MnNi6 (#12) by HSE06 => magnetization M 1.3 μB/atom
Ir7Mn2 (#162) by r²SCAN (remark: not the ground state) => magnetization M 0.7 μB/atom
GdYP2 (#166), -2.4% biaxial strain in the (0001) plane by r²SCAN => magnetization M 1.7 μB/atom
CoAg8 (#139) by PBEsol => magnetization M 0.2 μB/atom
spinel Ni2GeO4 by r2SCANh => magnetization M 0.6 μB/atom
La3Mn2N3P2 (#139) by vdW-DF2 => magnetization M 0.3 μB/atom
Cs3RhO4 (#139) by HSE06 => magnetization M 0.2 μB/atom
Ir7Co (#139) by HSE06 => magnetization M 0.0 μB/atom
RuFeCu4 (Pmmm) by r²SCAN => magnetization M 0.6 μB/atom
ScMnF5 (#15) by HSE06 => magnetization M 0.7 μB/atom
LuNi5 (#191) by r²SCAN => magnetization M 0.3 μB/atom
U2TlSe6 (#71), +3.6% biaxial strain in the (001) plane, other dimensions held by LDA (remark: doubtful: the k-mesh, or the interpolation on it, may be too coarse) => magnetization M 0.4 μB/atom
CoPtO4 (I41md), spins ferromagnetic by rMS-RPBEl => magnetization M 0.2 μB/atom
CdMnS2 (Cm), -0.5% biaxial strain in the (100) plane by SCAN => magnetization M 0.0 μB/atom
Np2Rh2In (#127) by rVV10 => magnetization M 1.4 μB/atom
Co4NiVS8 (#160) by r²SCAN => magnetization M 0.2 μB/atom
MnFePtNi5 (#38) by BLYP => magnetization M 1.2 μB/atom
MnCo3Fe2Ni2 (#115), on the lattice of MnCo3Pt2Ni2 by LDA => magnetization M 1.6 μB/atom
CuSbF6 (Fm-3m) by SCAN => magnetization M 0.0 μB/atom
Co2Pt4AuCu (#99) by MS1 => magnetization M 0.6 μB/atom
Co4Pd3Cu (#71) by PBEsol => magnetization M 1.0 μB/atom
FeAu2In (Pmmm), -1.5% uniaxial strain along [100] by HSE06 (remark: doubtful) => magnetization M 0.0 μB/atom
Co5NiIn6 (Cmmm) by r²SCAN => magnetization M 0.4 μB/atom
Na2MnSiSe4 (#81), +1% biaxial strain in the (100) plane by PBEsol => magnetization M 0.0 μB/atom
MnN2Se2 (P-3m1) by rev-vdW-DF2 => magnetization M 0.5 μB/atom
CsMnBr3 (#194), +2% biaxial strain in the (0001) plane, other dimensions held by PBEsol (remark: not the ground state) => magnetization M 1.0 μB/atom
TlNiAlF6 (#149) by PBEsol => magnetization M 0.2 μB/atom
Cs2NaFeI6 (#164) by HSE06 => magnetization M 0.5 μB/atom
IrCoGa2 (#123) by HSE06 => magnetization M 0.2 μB/atom
ZrV2S4 (#8) by LDA => magnetization M 0.0 μB/atom
MnSn2 (I4/mcm), +2.4% biaxial strain in the (110) plane, other dimensions held by optB88-vdW => magnetization M 0.9 μB/atom
Co4PtFe (#25) by LDA => magnetization M 1.5 μB/atom